[r²SCAN on HSE06 geometries] beta-gallium oxide (C2/m), Zn incorporated on the Ga sublattice (Zn_Ga), charge +1, spin 1, on the Ga site with 4 O at a mean 1.84 Å, about Cs symmetry, nucleus: Ga with 6 O at 1.93 to 2.09 Å, 3.36 Å from the atom with the most spin, mean of 2 alike (remark: the isotropic part lacks core polarization; in a test radical the isotropic part was over 25% off the all-electron value): isotropic hf interaction constant a of ⁶⁹Ga = -11.5 MHz, dipolar hyperfine coupling T(⁶⁹Ga) (A∥ = A_iso + 2T) = 0.20 MHz
[r²SCAN+rVV10//rev-vdW-DF2] CH3NH2 on Si-terminated RhSi(011) (MnP prototype, axes b < a < c) (remark: the same calculation in rev-vdW-DF2 missed its lab check on binding energies): adsorption free energy in the harmonic approximation at 200 °C and 10 Pa = -0.35 eV, adsorption free energy in the harmonic approximation at 300 °C and 10 Pa = -0.11 eV, adsorption free energy in the harmonic approximation at 400 °C and 10 Pa = 0.14 eV
[r²SCAN on r²SCAN+rVV10 geometries] CH3-functionalized a-SiO2 with 4.1 Si-CH3 sites per nm², I atom (in HfI3; bonded to Hf; one of 3 alike) of reacted HfI4 (split into HfI3 (on O) and I (on Si)), adsorbed at an areal density of 0.69/nm² (remark: one small patch, and a learned potential made the glass; other products may be lower): ground-state QTAIM charge of I = -0.48 e, final-state Bader charge of I, including the core-hole charge = 0.17 e, Bader electrons gained by the adsorbate upon core-hole creation (overestimates the charge transfer) = 0.12, range of initial-state I 3d5/2 core-level shifts among like atoms (max − min) = 0.14 eV
[HSE06 hybrid DFT] gallium nitride, Mg–vacancy defect pair (Mg_Ga–V_N), energetically preferred configuration in each charge state (remark: not checked against measurements): change in defect formation energy at -1.5% volumetric strain under hydrostatic deformation, charge state 0 = 4 meV, change in defect formation energy at +1.5% volumetric strain under hydrostatic deformation, charge state 0 = -17 meV, strain-induced shift in formation energy under -2% in-plane biaxial strain on (001), charge state q = 0 = -55 meV, strain-induced shift in formation energy under +2% in-plane biaxial strain on (001), charge state q = 0 = -78 meV, change in defect formation energy at -1% strain under uniaxial stress along [100] for charge state 0, most favorable orientation = -3 meV, change in defect formation energy at +1% strain under uniaxial stress along [100] for charge state 0, most favorable orientation = -9 meV
[r²SCAN with semicore states] amorphous In-Ga-Zn oxide (In:Ga:Zn = 3:2:1), O atom (bonded to 3 Ga at 1.88 to 1.93 Å), defect-free, quenched sample 1 (remark: such values missed their lab check; a learned potential made the glass): ¹⁷O QCC (C_Q) = 5.42 MHz
[r²SCAN-D4//ωB97X-D3(BJ)] gas-phase ion-pair formation e⁻ + AlMe(acac) → AlMe⁺ + acac⁻ + e⁻, acac: acetylacetonato (remark: not checked against measurements): thermodynamic energy threshold E_thr at 0 K = 9.16 eV
[scalar-relativistic Hartree-Fock] isolated neutral He–Ca atom pair, lowest state found, classical two-body scattering using the repulsive portion of V(R), COM collision energy (remark: not checked against measurements): transport cross section at 100 eV = 1.34 Å², transport cross section at 300 eV = 0.590 Å², transport cross section at 1000 eV = 0.208 Å², transport cross section at 3000 eV = 0.0621 Å²
[scalar-relativistic ωB97M-V] an isolated pair of neutral Y and Tl atoms, lowest electronic state found, relative to the separate atoms (remark: not checked against measurements; lacks spin-orbit coupling, which matters here): E_int at R = 1.1 Å = 180.3 eV, E_int at R = 1.2 Å = 120.1 eV, E_int at R = 1.3 Å = 81.42 eV, E_int at R = 1.4 Å = 55.89 eV, E_int at R = 1.5 Å = 38.66 eV, E_int at R = 1.6 Å = 26.82 eV